Simulation summary

Crystal; Symmetry; Case; Theory; Remark; Result
Na2Si2O5 (amorphous); -; reaction Na-O + H2O → Na-OH + H-O of one molecule with one Na-O bond, min. found across such bonds; r2SCAN on r2SCAN+rVV10 geometries; "the same calculation in r2SCAN+rVV10 missed its lab check on reaction energies; a learned potential made the glass; the search is unsure in glasses with a metal; the product is barely a minimum"; reaction energy (from the free gas and the empty glass, negative if favourable) -0.86 eV
TaC; Fm-3m; randomly placed Si atoms on Ta sites, 2.9 per 100 lattice sites, or 6% of the Ta sites; PBEsol; -; "shortest distance from Si to the nearest Si 2.93 Å; shortest distance from Si to the nearest Ta 3.06 Å; shortest distance from Si to the nearest C 2.01 Å; shortest distance from Ta to the nearest Ta 3.07 Å; shortest distance from Ta to the nearest C 2.18 Å; shortest distance from C to the nearest C 2.85 Å"
H-covered Si(100)-p(2×1) with all dimers doubly occupied (one H per dimer Si); -; "O atom (in COS; bonded to C) of reacted COS (inserted into a surface Si-Si bond), adsorption density 0.85 nm⁻²"; r2SCAN ΔSCF on r2SCAN+rVV10 geometries; "its lab check passed, but had no case like this; other products may be lower; less sure, as electrons probably drifted into a level that the hole pulls down"; core-level O 1s binding energy (from the vacuum level of the adsorbate-free surface, calibrated to one measured line) 535.74 eV
gaseous GeS2; -; name: germanium disulfide; binary-encounter-Bethe (BEB) theory on Hartree-Fock orbitals with an ωB97M-V threshold; not checked against measurements; electron energy at the peak of the ionization cross section 58 eV
amorphous In-Ga-Zn-O (In:Ga:Zn = 3:1:2); -; "O atom (neighbours Zn at 2.07 Å (which has 4 O), In at 2.15 Å (5 O), In at 2.20 Å (5 O), In at 2.25 Å (5 O); 3.34 Å from the defect) at an O vacancy (charge +2; the missing O was bonded to 3 In and 1 Zn; nearest metals Zn at 1.9 Å, In at 1.9 Å, In at 2.6 Å, In at 2.9 Å and In at 3.0 Å)"; r2SCAN ΔSCF; "not checked against measurements; a learned potential made the glass; without the cell's charged background, about 0.2 eV higher per unit of positive charge"; core-level O 1s binding-energy shift (relative to its element's mean in the defect-free film) 0.56 eV
Cu at the (11-24)[1-100] symmetric tilt grain boundary in hcp Ru; -; substituting for Ru, 3.1 solute atoms per nm²; LAK + Landauer transport; "the same calculation in r2SCAN missed its lab check on pure metals' clean boundaries; may not be converged"; "specific resistance added to the clean boundary's -0.075 fΩ m²; specific resistance 0.674 fΩ m²; mean electron reflection probability 54.4 %; Landauer conductance per area 0.8068 ×10¹⁵ S/m²"
amorphous In-Ga-Zn-O (In:Ga:Zn = 2:1:3); -; "O atom (bonded to 1 In and 3 Zn; 3.14 Å from the defect) at interstitial H (charge -1; as H on metal; nearest metals In at 1.8 Å, In at 2.5 Å, In at 2.9 Å, In at 3.2 Å and Zn at 3.3 Å)"; r²SCAN; "not checked against measurements; a learned potential made the glass; usually not the lowest form at this charge; without the cell's charged background, about 0.2 eV higher per unit of positive charge; with the core hole its sign may differ"; "initial-state O 1s binding-energy shift (relative to its element's mean in the defect-free film) -0.12 eV; initial-state O 1s binding-energy shift (relative to the same atom without the defect) 0.04 eV"
CaZrO3 perovskite; -; pseudomorphic (001) layer, equibiaxial strain +2%, crystal symmetry P21/m; HSE06 on r2SCAN+rVV10 geometries; not checked against measurements; calculated band gap 5.6 eV